Formula; Space group; System; Theory; Lattice constant a [Å]; Lattice constant b [Å]; Lattice constant c [Å]; Density [g/cm³]; Mean distance to the nearest neighbour [Å]; Shortest distance from As to its first shell of neighbours [Å]
InAlAsSb; Pmm2; -1.2% uniaxial strain along [010]; r2SCAN meta-GGA; 4.319; 4.287; 12.30; 4.937; 2.614; 2.512